Calculated properties

With r2SCAN (VASP, free layers: 2, k points: 12, layers: 4), we obtain for oxygen on Al(111) at -4.8% strain a O adsorption energy at 1/4 ML of -4.51 eV, a O adsorption energy from 1/4 to 1/2 ML of -4.51 eV, a O adsorption energy from 1/2 to 1 ML of -4.80 eV, a change in work function at 1/4 ML of 0.02 eV and a upright O vibration at 1/4 ML of 433 cm⁻¹.
Calculations on the CH$_{2}$O-loss channel of F(H$_{3}$C)(H$_{3}$SiO)Si–OCH$_{2}$F with MP2 (Psi4) yield a barrier of 1.506 eV and a reaction energy of 0.010 eV.
Calculations on a Σ17(410) grain boundary in Mo, second form, with C in hole 1 and C in hole 2 and O for its tight atom with r2SCAN (CP2K, on a learned potential's structure) yield a specific resistance of 1.132 fΩ m².
Calculations on the Ga_Si defect coordinated to 2 Ge and 2 Si at site 1 in plane 4 of Si$_{0.5}$Ge$_{0.5}$/a-Ti$_{0.33}$(Si,Ge)0.67 junction sample 3 with r2SCAN (VASP, unrelaxed) yield a segregation energy from the bulk of 0.0994 eV and a shift of the electron barrier of 0.916 eV.
With r2SCAN (VASP, relaxed), we obtain for As substituting for Si in plane 3 (site 1, 4 Si neighbors) at the a-Ti$_{0.33}$Si$_{0.67}$/Si interface, sample 1 a segregation energy from the bulk of -0.633 eV, a shift of the electron barrier of -0.493 eV and a volume added by the dopant of 1.54 Å³.
Calculations on a (10$\bar{1}$1) grain boundary in ruthenium doped substitutionally with oxygen at the site of large local atomic volume with r2SCAN (our DFT code, relaxing) yield a segregation energy per defect of -0.38 eV, a boundary energy of 0.13 J/m², an excess volume of 1.01 Å and a specific resistance of 1.049 fΩ m².
With kinetic Monte Carlo on r2SCAN (our DFT code), we obtain for O on Zr(0001) exposed to 3 L O$_{2}$ at 600 K an oxygen coverage of 0.094 ML.
With the mean of r2SCAN and BEEF-vdW, we obtain for O$_{2}$ on clean Ir(111) (remark: may be unconverged) a work function before O2 arrives of 5.63 eV.